At the HSE03 level, a (001)-oriented surface of rutile hafnia (P4$_{2}$/mnm) (8.0-Å-thick slab) shows an electron affinity (EA) of 1.85 eV. In the lab, HfO2 (phase not stated) shows an electron affinity of 2.7 eV. According to DFT (PBE), a (001)-oriented surface of Ge (germanium) (5.7-Å-thick slab passivated with hydrogen) has an electron affinity (EA) of 3.24 eV. According to DFT (PBE), a (11-20)-oriented surface of PbCdSeTe (R3m) (8.7-Å-thick slab) has an electron affinity (EA) of 3.45 eV. According to PBE+D3(BJ), a (11-20)-oriented surface of InGaSb$_{2}$ (P3m1) (8.9-Å-thick slab) has an electron affinity (EA) of 3.60 eV. At the LAK level, a (11-20)-oriented surface of InGaAs$_{2}$ (P3m1) (8.3-Å-thick slab) shows an electron affinity (EA) of 3.68 eV. According to HSE06 hybrid DFT, a two-dimensional crystal of Hf$_{3}$S$_{4}$Se$_{2}$ (remark: doubtful) has an electron affinity (EA) of 4.74 eV. At the r²SCAN+D3(BJ) level, a sheet of β-GaS (P63/mmc) (3 layers) shows an electron affinity (EA) of 3.87 eV. According to PBE+D4, a (010)-oriented surface of Ba$_{3}$P$_{4}$ (Fdd2) (18.3-Å-thick slab) has an electron affinity (EA) of 2.24 eV. According to HSE06 hybrid DFT, a (010)-oriented surface of CaMgSi (calcium magnesium silicide) (Pnma) (11.0-Å-thick slab) has an electron affinity (EA) of 3.05 eV. According to PBE+D3(BJ), a (11-20)-oriented surface of Zn$_{2}$SSe (P3m1) (3.9-Å-thick slab) has an electron affinity (EA) of 2.89 eV. At the RPBE+D3 level, the (010) surface of SnSiO4 (P21/c) (9.1 Å film) shows an electron affinity (EA) of 5.48 eV. At the DFT-LDA level, a (11-20)-oriented surface of ScZnAlO$_{4}$ (R3m) (4.8-Å-thick slab) shows an electron affinity (EA) of 3.10 eV. At the DFT (PBE) level, a sheet of AlN (P-6m2) (4 layers) (remark: doubtful) shows an electron affinity (EA) of 3.24 eV. As measured, AlN (phase not stated) has an electron affinity of 1.9 eV (clean surface, approximate). At the LDA+U level, a (001)-oriented surface of TiGeO$_{4}$ (I4$_{1}$/a) (5.1-Å-thick slab) shows an electron affinity (EA) of 4.81 eV. At the DFT (PBEsol) level, the (100) surface of matlockite-type BaFI (P4/nmm) (6.9 Å film) shows an electron affinity (EA) of 1.57 eV. At the PBE+rVV10L level, the (100) surface of α-PbO2-type SnO2 (Pbcn) (4.8 Å film) shows an electron affinity (EA) of 6.60 eV. As measured, SnO2 (P42/mnm) has an electron affinity of 4.8 eV.